Calculations on rhombohedral Ag1 Ga1 Sr1 Zn1 in R3m with WC yield a volume of 23.0 Å³/atom.